DFT results

compound	space group	case	experimental value	method	work function [eV]
(1 1 0)-oriented Mg2Zn surface	No. 15	t_film = 8.6 Å	-	PBE	3.53
La3Y	-	thin (0001)-oriented layer, ≈9 Å thick, La → Ca substitution at the outermost La sites	-	PBE	2.98
Ga3Ge2	R-3m	(10-11) surface, 7.9 Å film	-	PBE	4.13
Ca2PdCd	-	(010) film, about 8 Å thick (on the ordered crystal's own axes), with Sr for the outermost Ca	-	PBE	2.72
MgCuAl2	Cmcm	(001) surface, 7.0 Å film	-	PBEsol	3.98
(0001)-oriented Ce2O3 surface	No. 164	t_film = 5.9 Å	Ce2O3 (phase not stated): work function = 3.21 eV (1700 K, effective work function, thermionic emission)	PBEsol	2.63
Pd	-	thin (10-10)-oriented layer, with a thickness of about 9 Å	-	PBEsol	5.30
PdNi	R-3m	(10-10) surface, 4.6 Å film	-	PW91	4.84
MnP	-	thin (100)-oriented layer, with a thickness of about 8 Å	-	LDA	4.88
(10-10)-oriented Pt2Al3 surface	No. 164	t_film = 7.3 Å	-	PBE	4.60
(0 1 0)-oriented Ti2CSi surface	No. 26	t_film = 9.4 Å	-	PBEsol	4.30
W2GeSi3	Amm2	(010) surface, 6.9 Å film	-	PBEsol	4.41
(1 0 0)-oriented CaAg surface	No. 63	t_film = 4.0 Å	-	LDA	2.44
ZrWTi2C4	R-3m	(11-20) surface, 7.8 Å film	-	r2SCAN+rVV10	3.89
MnP-type NiSi	Pnma	(100) surface, 7.8 Å film	NiSi (Pnma): work function = 4.7 eV	PBE	4.84
(0 1 0)-oriented ordered NiGe0.5Si0.5 surface	No. 11	t_film = 6.7 Å	-	PBEsol	4.73